DFT results

We ran PBEsol on Tl2TeCl4Br2 (I4/m) and found that its energy of formation is -0.81 eV per atom.
When the (100) facet of V8N (P4_2/mnm, #136) (d_slab = 12.9 Å) is calculated with r2SCAN+rVV10, the density of states within about 0.2 eV of the Fermi level is 1.030 states/eV per atom.
When a (010) film of AuAsTe (about 8 Å thick (on the ordered crystal's own axes), with Bi for the outermost As) is calculated with LDA, the density of states within about 0.2 eV of the Fermi level is 0.382 states/eV per atom.
When the (100) facet of MnPdNiGa (I-4m2, #119) (d_slab = 3.8 Å) is calculated with HSE06 (remark: doubtful), the spin polarisation near the Fermi level is 16.14 %.